Simulation summary

an NbOI2-type monolayer of NbOCl2, at -1% biaxial strain, uniform polarization reversal at fixed lattice, s is the path length over all atoms by r2SCAN+rVV10 (remark: not checked against measurements) => polar displacement of the metals along the metal-oxygen chain axis at s = 0.03 Å 0.06 Å, polar displacement of the metals along the metal-oxygen chain axis at s = 0.07 Å 0.05 Å, polar displacement of the metals along the metal-oxygen chain axis at s = 0.11 Å 0.03 Å, polar displacement of the metals along the metal-oxygen chain axis at s = 0.27 Å -0.07 Å, polar displacement of the metals along the metal-oxygen chain axis at s = 0.42 Å 0.00 Å
O_i defect in amorphous In-Ga oxide, cation ratio In:Ga = 1:1, at a site where it rests at charge 0 as a peroxide ion, with O bonded to Ga at 1.94 Å, In at 2.27 Å, and O bonded to Ga at 1.89 Å, Ga at 2.07 Å, Fermi level at the conduction band minimum, against ½O2 by hybrid DFT (HSE06) (remark: a learned potential made the glass; not checked against measurements, and a related check on crystals missed; a single hole may be bound too weakly; one site in one model) => formation energy (charge -1) 0.69 eV
cristobalite-like GeSe2 [I-42d], Sc on Ge's site, in the growth that favours it most, with chemical potentials relative to the elements of -4.95 eV for Sc and -0.9 eV for Ge by r2SCAN+rVV10 with HSE06 band edges (remark: not checked against measurements) => formation energy with Fermi level at valence band top (charge +1) 1.61 eV, formation energy with Fermi level at valence band top (charge -1) 2.49 eV, formation energy with Fermi level in mid gap 1.30 eV
NbSi2 [P6222, No. 180], interstitial Li (Li_i) by DFT (r2SCAN) => Bader charge of Li 0.75 e, magnetic moment of Li 0 μB, relaxation volume 9.7 Å³, shortest Li-Si distance 2.09 Å, shortest Li-Nb distance 2.63 Å
4H-SiC, missing Si atom neighboring vanadium substituting for Si, on the hexagonal site of Si and the quasi-cubic site of Si, net spin 1 μB at charge -2 and 0 μB at charge -3 by HISS (remark: the spin is unsure; a lower electronic state was found; may be a broken-symmetry spin state; such values missed their lab check) => relaxation energy (charge -2, from the geometry of charge -3) 0.36 eV, Huang Rhys factor (charge -2, from the geometry of charge -3) 5.3, effective phonon energy (charge -2, along the -2/-3 configuration coordinate) 60 meV, relaxation energy (charge -3, from the geometry of charge -2) 0.36 eV, Huang Rhys factor (charge -3, from the geometry of charge -2) 5.4, effective phonon energy (charge -3, along the -2/-3 configuration coordinate) 59 meV
wurtzite ZnO with Y on 4.17% of the cation sites and compensating vacancies on 2.08% of the cation sites, stress-free, one quasi-random Zn45Y2O48 cell by hybrid DFT (HSE06) (remark: not checked against measurements) => lattice constant a 3.268 Å, lattice constant c 5.208 Å
cyclo[C(CH3)(O)CHCHCHCH](ads) → MeCp(ads) + O(ads) on Rh(100) by harmonic transition-state theory on optB88-vdW//rev-vdW-DF2 (remark: the same calculation in rev-vdW-DF2 missed its lab check on barriers) => log10 of the forward rate constant in s⁻¹ (200 °C) 6.6, log10 of the forward rate constant in s⁻¹ (300 °C) 7.8, log10 of the forward rate constant in s⁻¹ (400 °C) 8.7, log10 of the backward rate constant in s⁻¹ (300 °C, per site at unit coverages) -0.3
NiAl [Pm-3m, No. 221], Y diffusing by the vacancy mechanism, on Al's site, paired with a vacancy of Al, rich limits set by the pure elements or spontaneous vacancies, ignoring other compounds by DFT (r2SCAN) (remark: this method missed its lab check; diffusion in real samples may be far faster) => activation energy of diffusion with equilibrium vacancies (Ni-rich) 2.58 eV, activation energy of diffusion with equilibrium vacancies (Al-rich) 3.64 eV